First-principles data

Crystal & Space group & System & Functional & Remark & Result \\
\hline
CaAl2Sb2O7 & R32 & - & r2SCAN & - & rms vibrational amplitude of calcium along a single axis at T = 298 K 0.094 Å; rms vibrational amplitude of aluminum along a single axis at T = 298 K 0.085 Å; rms vibrational amplitude of antimony along a single axis at T = 298 K 0.087 Å; rms vibrational amplitude of oxygen along a single axis at T = 298 K 0.106 Å \\
As$_{2}$Se$_{2}$S & C2/m, No. 12 & - & HSE06 with spin–orbit coupling & - & intrinsic thermopower along the third most conductive direction at 600 K 72 μV K⁻¹; intrinsic thermopower along the third most conductive direction at 900 K 112 μV K⁻¹ \\
HoAuSn & P63mc & 197Au Mössbauer spectrum & r2SCAN & - & quadrupole splitting ΔE$_{Q}$ of Au 0.33 mm/s; EFG V$_{zz}$ (Au) 3.08 ×10²¹ V/m²; η$_{Q}$(Au) 0.00 \\
Hf4RhIr3 & I4/mmm & - & r2SCAN & - & η$_{Q}$(Hf) 0.84 \\
YMnIrSi$_{2}$ & I$\bar{4}$m2, No. 119 & - & r2SCAN & - & EFG V$_{zz}$ (Ir) 2.40 ×10²¹ V/m²; η$_{Q}$(Ir) 0.24; Ir quadrupolar coupling constant C$_{Q}$ (absolute value) 47.4 MHz; maximum iridium nuclear quadrupole resonance (NQR) frequency 23.9 MHz; η$_{Q}$(Si) 0.68 \\
LaPtZn2Si & Imm2 & - & r2SCAN & - & η$_{Q}$(La) 0.07; EFG V$_{zz}$ (Pt) 12.6 ×10²¹ V/m²; η$_{Q}$(Pt) 0.47 \\
Rb$_{2}$AcUSe$_{4}$ & P2/m, No. 10 & - & r²SCAN+rVV10 & - & magnetization 0.13 T \\
Cs$_{2}$AuO$_{2}$ & I4/mmm, No. 139 & - & r²SCAN+rVV10 & - & η$_{Q}$(Cs) 0.03; maximum cesium nuclear quadrupole resonance (NQR) frequency 0.111 MHz; EFG V$_{zz}$ (Au) -61.9 ×10²¹ V/m²; η$_{Q}$(Au) 0.63 \\
teepleite (Na$_{2}$[B(OH)$_{4}$]Cl) & - & at 300 kelvin & r2SCAN & - & heat-capacity-weighted mean anharmonic linewidth relative to frequency (%) 2.5 \\
Na$_{4}$Au$_{2}$SbAs & Amm2, No. 38 & Mössbauer signal from 197Au nuclei & r2SCAN & - & quadrupole splitting ΔE$_{Q}$ of Au -4.74 mm/s; EFG V$_{zz}$ (Au) -42.7 ×10²¹ V/m²; η$_{Q}$(Au) 0.54 \\
V$_{2}$WO$_{8}$ & Cm, No. 8 & Mo$_{V}$, Wyckoff position 2a at (0.38, 0, 0.21), chemical potentials most favourable to the defect & r²SCAN with HSE06 band edges & further charges may be stable & defect formation energy E^f for a mid-gap Fermi level -1.27 eV \\
HfMnAu$_{4}$ & P4/mmm, No. 123 & - & r²SCAN with spin–orbit coupling & - & orbital moment of Mn for c-axis magnetisation 0.008 μB; m$_{L}$(Hf) with spins along the a direction -0.017 μB; m$_{L}$(Mn) with spins along the a direction 0.006 μB \\
La$_{3}$NiSi$_{2}$ & Pnma, No. 62 & - & r2SCAN & - & total density of states (TDOS) at E$_{F}$ 0.30 per eV per atom; Sommerfeld parameter γ from the bare DOS at E$_{F}$ 4.26 mJ/(mol K²) \\
BaIr$_{4}$S$_{8}$ & C2/m, No. 12 & - & HSE06 with spin–orbit coupling & - & Seebeck coefficient at zero doping and T = 900 K -8 μV K⁻¹ \\
Ag$_{5}$HgCl$_{12}$ & P$\bar{1}$, No. 2 & - & r²SCAN+rVV10 & - & EFG V$_{zz}$ (Hg) 29.9 ×10²¹ V/m²; η$_{Q}$(Hg) 0.19; Hg quadrupolar coupling constant C$_{Q}$ (absolute value) 279 MHz; maximum mercury nuclear quadrupole resonance (NQR) frequency 141 MHz \\
silver chromium diselenide & R3m, No. 160 & - & r²SCAN with spin–orbit coupling & - & orbital moment of Ag for c-axis magnetisation 0.002 μB; orbital moment of Cr for c-axis magnetisation -0.001 μB; m$_{L}$(Ag) with spins along the a direction 0.002 μB; m$_{L}$(Cr) with spins along the a direction -0.005 μB \\
SnO(SO$_{4}$) & C2/c, No. 15 & at 300 kelvin & r2SCAN & - & median group velocity of heat-carrying phonons along the direction of highest thermal conductivity 2.5 km/s; median relaxation time τ of the heat carriers in the direction of maximum thermal conductivity 4.5 ps \\
BaB12H12 & P31c & electrons & r²SCAN with spin–orbit coupling & - & (S²σ/τ)_max at room temperature 8.0 ×10¹⁰ W/(m K² s); (S²σ/τ)_max at T = 600 K 15 ×10¹⁰ W/(m K² s); (S²σ/τ)_max at T = 900 K 19 ×10¹⁰ W/(m K² s) \\
Hf$_{2}$MnRu & Fm$\bar{3}$m, No. 225 & - & r²SCAN with spin–orbit coupling & - & MCA constant 1.33 MJ/m³; MAE 1.1 meV per magnetic atom \\
La$_{3}$ONS$_{2}$ & C2/m, No. 12 & V$_{S}$, 4i site, fractional coordinates 0.37, 0, 0.52, growth regime where this defect forms most readily & r²SCAN with HSE06 band edges & further charges may be stable & defect formation energy E^f for a mid-gap Fermi level -0.28 eV \\
barium metatantalate & P$\bar{3}$1m, No. 162 & Ti$_{Ta}$, optimal growth conditions for forming the defect & r²SCAN with HSE06 band edges & - & defect formation energy E^f for a mid-gap Fermi level -0.03 eV \\
Ge$_{7}$Si$_{25}$ & P1, No. 1 & - & r²SCAN with spin–orbit coupling & The undoped crystal's own electrons and holes change the coefficient by 10 μV/K or more up to 10¹⁸ per cm³ at 600 K and up to 10¹⁹ at 900 K, and the second set's often at heavier doping and lower temperature too. Those values hang on the gap, and on giving electrons and holes the same relaxation time. r2SCAN usually makes a gap too narrow. HSE06 gives these bands a gap of 1.03 eV & Seebeck coefficient at zero doping and T = 300 K 0 μV K⁻¹; Seebeck coefficient at zero doping and T = 600 K 1 μV K⁻¹; Seebeck coefficient at zero doping and T = 900 K 14 μV K⁻¹ \\
CaNi$_{4}$Cu & P$\bar{6}$m2, No. 187 & - & r²SCAN with spin–orbit coupling & - & orbital moment of Cu for c-axis magnetisation 0.001 μB; m$_{L}$(Cu) with spins along the a direction 0.002 μB \\
AgAu$_{5}$Zn$_{8}$ & I$\bar{4}$, No. 82 & - & r2SCAN & - & EFG V$_{zz}$ (Ag) 2.29 ×10²¹ V/m² \\
Cs$_{4}$RuO$_{5}$ & C2, No. 5 & - & r²SCAN shifted to the HSE06 gap & - & birefringence at 589 nm 0.196 \\
GaAs0.1875Sb0.8125/AlP0.5625Sb0.4375 on InP(001) & - & - & HSE06 with spin–orbit coupling & the electron barrier from the first layer into the second and hole barrier from the first layer into the second missed their lab checks & conduction band discontinuity ΔE$_{c}$ (positive if higher in AlP$_{0.5625}$Sb$_{0.4375}$) -0.120 eV \\
Pd$_{4}$Ag$_{3}$Au & I4/mmm, No. 139 & Mössbauer signal from 197Au nuclei & r2SCAN & - & quadrupole splitting ΔE$_{Q}$ of Au -0.52 mm/s; EFG V$_{zz}$ (Au) -4.94 ×10²¹ V/m²; η$_{Q}$(Au) 0.00 \\
MoCrCoIr & Pmmm, No. 47 & Mössbauer signal from 193Ir nuclei & r2SCAN & - & quadrupole splitting ΔE$_{Q}$ of Ir 0.59 mm/s; EFG V$_{zz}$ (Ir) 3.41 ×10²¹ V/m²; η$_{Q}$(Ir) 0.88 \\
NiIr & Pmma & 193Ir Mössbauer spectrum & r2SCAN & - & quadrupole splitting ΔE$_{Q}$ of Ir -1.05 mm/s; EFG V$_{zz}$ (Ir) -6.81 ×10²¹ V/m²; η$_{Q}$(Ir) 0.12 \\
1T-PtS2 & P-3m1 & Cl on S's site & DD-RSH-CAM & further charges may be stable & E(0/+) - E$_{VBM}$ 0.59 eV; E$_{CBM}$ - E(0/+) 0.49 eV \\
IrPt$_{2}$B$_{2}$ & C2/m, No. 12 & - & r2SCAN & - & EFG V$_{zz}$ (Ir) -2.85 ×10²¹ V/m²; η$_{Q}$(Ir) 0.20; Ir quadrupolar coupling constant C$_{Q}$ (absolute value) 56.2 MHz; maximum iridium nuclear quadrupole resonance (NQR) frequency 28.3 MHz \\
GdBiO$_{3}$ & R$\bar{3}$, No. 148 & - & r²SCAN with spin–orbit coupling & - & orbital moment of Gd for c-axis magnetisation 0.016 μB; m$_{L}$(Gd) with spins along the a direction 0.016 μB \\